orthorhombic K2TaF7 [Pnma, No. 62] by r²SCAN → electron effective mass m* 20.00 m_e